DFT results

* the aqueous conversion of [Sn(C6H5O2)(H2O)2]⁺ (distorted seesaw, singlet, ligand bound by 1 phenolic O and 1 phenolic OH, protonated at coordinated phenolic O) to [Sn(C6H5O2)(H2O)]⁺ (trigonal pyramidal, singlet, ligand bound by 1 phenolic O and 1 phenolic OH, protonated at coordinated phenolic O), balanced by liquid water; ligand, in any protonation state: catecholate: PBE0-D3(BJ)/SMD//B3LYP-D4 with no outer waters (remark: not checked against measurements) standard Gibbs energy change at 25 °C 11.7 kJ/mol
* B- and P-doped silica glass with B:P:Si = 3:2:14 (simulated as Si28B6P4O75), reaction Si-O + HBr → Si-Br + H-O of one molecule with one Si-O bond, product of attack on a representative 1.62 Å Si–O bond, attacked Si initially coordinated by 4 O, leaving O by 2 Si at 142° to that bond: r2SCAN+rVV10 (remark: the glass is a bond-switching model; the attacked bond doesn't fully break) Bader charge of the attacked Si 3.16 e, Bader charge of the leaving O -1.55 e, Bader charge of the molecule's Br -0.68 e, Bader charge of the transferred H 0.72 e
* bare Ru(0001), ordered monolayer of the phosphonic acid C18H39O3P (R-PO(OH)2 → RPO3H* + ½ H2, R = octadecyl), 4.54 molecules per nm², 2 per cell: BEEF-vdW on rev-vdW-DF2 geometries (remark: this kind of calculation missed its lab check; such changes were mostly too negative) change in work function on coating -2.47 eV
* SiH2(NHtBu)2 adsorbed on Ge(100)-(2×1), with one OH and one H on each dimer, and every OH on the same side of the row, coverage 0.39 per nm², reacted: split into SiC8H22N2O (with OH from the surface, unbound) and H (on Ge), 1 Si-H bond opened: rev-vdW-DF2//r2SCAN+rVV10 (remark: not checked against measurements; other products may be lower) reactive adsorption energy from the gas (negative if exothermic) -1.41 eV
* dissociation of adsorbed N2H4 into 2 adsorbed NH2 on Ir(111) at a Cp precoverage of 1.9 nm⁻², supercell area of 1.61 nm²: harmonic transition-state theory on rev-vdW-DF2 (remark: this method missed its lab check on clean surfaces' barriers; the layer has a lower arrangement that the search missed; any barrier to entering the layer is left out) log10 of the reaction probability per collision from the gas (300 °C, if the layer doesn't block it) 0.0
* O vacancy near the o-HfO2(100)/a-SiO2 interface, 5.0 Å into the amorphous SiO2 from interface 1, total charge +1, reaction: Si-H-Si → Si-Si + H on a nearby anion: HISS (remark: one path at one site in one model; the end differs between HSE06 and r2SCAN; not checked against measurements) reverse barrier 0.61 eV, reaction energy (final less initial state) 1.05 eV
* cyclo[CH2CH2CH2CH2CH2] adsorbed on Rh(100): r2SCAN+rVV10//rev-vdW-DF2 (remark: the same calculation in rev-vdW-DF2 missed its lab check on binding energies) harmonic free energy of adsorption at 10 Pa (200 °C) 0.30 eV, harmonic free energy of adsorption at 10 Pa (300 °C) 0.54 eV, harmonic free energy of adsorption at 10 Pa (400 °C) 0.78 eV
* Ni2Al3 (P-3m1), Mn migration by the vacancy mechanism, on Al's site, paired with a vacancy of Al: r2SCAN (remark: not checked against measurements) solute-vacancy binding energy (positive if they attract) 0.00 eV
* α-cristobalite SiO2(101) with OSiMe3 and OH coverages of 2.4 and 2.4 nm⁻², O atom (in C5H5F3O2; bonded to C, and to Si of the surface; accepting an H bond from O) of reacted trifluoroacetylacetone (enol) (turned into C6H8F3O2 (with CH3 from the slab, on Si)), adsorbed at a surface density of 0.61 × 10¹⁴ per cm²: r2SCAN on r2SCAN+rVV10 geometries (remark: one of several forms of this termination; other products may be lower) Bader charge of O (ground state) -1.38 e, Bader charge of O (with the core hole, counting its charge) -0.79 e, adsorbate's gain of Bader electrons with the core hole (which overstates the charge transfer) 0.29
* beta-silicon nitride, substitutional Hf on the Si site neighboring substitutional P on the Si site (Hf_Si–P_Si), charge 0, spin 1/2, about C1 symmetry, nucleus: P with 4 N at 1.57 to 1.67 Å, part of the defect, 3.07 Å from the atom with the most spin: r2SCAN on HSE06 geometries (remark: this charge is never the stable one; the isotropic part lacks core polarization) isotropic ³¹P hyperfine coupling a 299 MHz, axial ³¹P hyperfine coupling b (A∥ = a + 2b) 12.1 MHz
* Si(111), with one F on each top Si atom, Al atom (in C2H6AlCl; bonded to 2 C and Cl, and to F of the surface) of reacted AlMe2Cl (turned into C2H6AlClF (with F from the slab, on Si)), coverage 0.87 per nm²: PBEsol ΔSCF on r2SCAN+rVV10 geometries (remark: not checked against measurements; an idealized termination; other products may be lower) core-level Al 2p3/2 binding-energy shift (relative to Al bonded to 2 C and Cl in gaseous AlMe2Cl) -0.91 eV
* bare rutile SnO2(110), band of the Sn-Cl stretch of Cl bonded to Sn (one mode per cell) at the reacting site after the step MoO2Cl2 → MoO2Cl* + Cl*, 1.3 nm² surface cell: rev-vdW-DF2 (remark: the product may have lower forms) mean length of the stretching bonds 2.369 Å